First-principles data

Formula; Case; Theory; Remark; Transition level above valence band of bixbyite In2O3 (+2/0) [eV]
O vacancy near the interface of amorphous Al2O3 on bixbyite In2O3(001); within non-crystalline Al2O3, 1.9 Å from interface no. 1; r²SCAN; "one site in one model; one charge is only metastable; includes a wider rearrangement of the stack; a lower structure may be missing; the same calculation in HSE06 missed its lab check"; 3.59